Simulation summary

| crystal | case | theory | integrated spin magnetization in the atom's Voronoi volume [electrons] |
|---|---|---|---|
| diamond cubic Si | Ti interstitial defect (Ti$_{\mathrm{i}}$), charge +1, spin 3/2, about Td symmetry, nucleus: Si with 4 Si at 2.33 to 2.42 Å and 1 Ti at 2.47 Å, 2.47 Å from the atom with the most spin, mean of 4 alike | r2SCAN on HSE06 geometries | 0.048 |